Computed values

[r2SCAN] trigonal Ca2Pd6Ge3 (P31m, no. 157), neutral vacant Pd site (VPd) (10-fold site), 33-atom host supercell: average outward movement of the atoms coordinating the defect site = -0.027 Å, largest atomic shift in the host crystal = 0.123 Å
[r2SCAN] rhombohedral Rb2Sn2O3 (R-3m, no. 166), neutral vacant Sn site (VSn), 28-atom host supercell: average outward movement of the atoms coordinating the defect site = 0.256 Å, largest atomic shift in the host crystal = 0.388 Å
[r2SCAN] rhombohedral Sc4NiCu2Ga (R-3m, no. 166), neutral vacant Ga site (VGa), 32-atom host supercell: average outward movement of the atoms coordinating the defect site = 0.002 Å, largest atomic shift in the host crystal = 0.111 Å
[PBEsol] triclinic Sn7Ge3Si4 (P1, no. 1), neutral vacant Ge site (VGe) (site 1 of 3), 42-atom host supercell (remark: doubtful: a label or description may not fit the structure that was computed): average outward movement of the atoms coordinating the defect site = -0.585 Å
[r2SCAN] tetragonal CaCu2Zn2 (I4/mmm, no. 139), neutral vacant Zn site (VZn) (5-fold site), 30-atom host supercell: average outward movement of the atoms coordinating the defect site = -0.271 Å, largest atomic shift in the host crystal = 0.354 Å
[r2SCAN] rhombohedral ordered Sc0.5Al0.5N (R3m, no. 160), neutral vacant N site (VN) (next to 3 Al and 1 Sc), 32-atom host supercell: average outward movement of the atoms coordinating the defect site = 0.035 Å, largest atomic shift in the host crystal = 0.068 Å
[r2SCAN] hexagonal TiNbAlN (P-6m2, no. 187), neutral vacant N site (VN), 32-atom host supercell: average outward movement of the atoms coordinating the defect site = 0.022 Å, largest atomic shift in the host crystal = 0.039 Å
[r2SCAN] orthorhombic Y2In5Sn (Pbam, no. 55), neutral antisite In on the Sn sublattice (InSn), 32-atom host supercell: average outward movement of the atoms coordinating the defect site = -0.007 Å, largest atomic shift in the host crystal = 0.046 Å
[r2SCAN] orthorhombic SrLaTi2O6 (Pmn21, no. 31), neutral antisite La on the Sr sublattice (LaSr), 40-atom host supercell: average outward movement of the atoms coordinating the defect site = -0.034 Å, largest atomic shift in the host crystal = 0.078 Å
[r2SCAN] rhombohedral Mg2Cd2S3Se (R3m, no. 160), neutral vacant Mg site (VMg) (next to 3 S and 1 Se), 32-atom host supercell: average outward movement of the atoms coordinating the defect site = 0.087 Å, largest atomic shift in the host crystal = 0.279 Å
[r2SCAN] monoclinic Zr2PdGe2 (C2/m, no. 12), neutral vacant Zr site (VZr) (15-fold site), 30-atom host supercell: average outward movement of the atoms coordinating the defect site = -0.019 Å, largest atomic shift in the host crystal = 0.127 Å
[r2SCAN] orthorhombic CdTiO3 (Pmc21, no. 26), neutral vacant Ti site (VTi), 40-atom host supercell: average outward movement of the atoms coordinating the defect site = 0.155 Å, largest atomic shift in the host crystal = 0.400 Å